Formula & Space group & Method & Remark & Energy of mixing from GeSi2N4 and HfSi2N4 in the P21/m structure [meV/atom] \\
\hline
HfGeSi4N8 & Pm & SCAN & doubtful: it includes the strain energy of another functional's geometry & 30.70 \\